Simulation summary

We ran HSE06 on NaEuHfNbO6 (F-43m) and found that its theoretical minimum direct band gap is 1.57 eV.